Calculated properties

| Compound | Symmetry | Theory | Remark | net spin moment [μ_B/atom] |
|---|---|---|---|---|
| ScSbO₄ | I4̄ | HSE06 | - | 0.00 |
| CsClF | I4/mcm | r2SCAN | - | 0.00 |
| Mg₂ZnBe₂Se₅ | C2 | r2SCANh | - | 0.00 |
| Ta₃NiSe | P4/mmm | r2SCAN+rVV10 | - | 0.00 |
| Li2Ca5Ag | P4/mmm | PBE | - | 0.00 |
| Rb₂PtSbAs | Pnma | r2SCAN | - | 0.00 |
| Na₂Si(BO₃)₂ | R3̄m | r2SCAN+rVV10 | - | 0.00 |
| Na2Fe5O7 | C2 | r2SCAN | - | 0.00 |
| pyrite-type OsO₂ | - | r2SCAN | - | 0.00 |
| Rb2MnBrCl4 | P4/mmm | r2SCAN+U+rVV10 | - | 0.00 |
| Ga2Si2O7 | C2/m | r2SCAN | - | 0.00 |
| BaMnCuAs₂ | P4/nmm | r2SCAN | - | 0.00 |
| VOF₃ | I4̄ | r2SCAN+rVV10 | - | 0.00 |
| melilite-type Ca₂CoSi₂O₇ | - | r2SCAN+U | - | 0.00 |
| ordered MnI₁.₅Cl₀.₅ | C2 | r2SCAN+U | - | 0.00 |
| Tl₂TeCl₆ | Fm3̄m | r2SCAN+rVV10 | - | 0.00 |
| CsSrAs | P4/nmm | r2SCAN+rVV10 | - | 0.00 |
| MnCl₂ | I4̄2d | PBE+U | - | 0.00 |
| BeTlSb | P6̄m2 | r2SCAN | - | 0.00 |
| TiMnCo2Sb2 | P-4m2 | PBE | - | 0.50 |
| Y₆Fe₁₃Sb | I4/mcm | r2SCAN | the magnetic order is undecided | 0.00 |
| La₂GeBr₂ | R3̄m | r2SCAN+rVV10 | - | 0.00 |
| Mn₇S₂Cl₁₀ | C2/m | r2SCAN+U | - | 0.00 |
| Cs₂RbScAs₂O₆ | P3̄m1 | r2SCAN | - | 0.00 |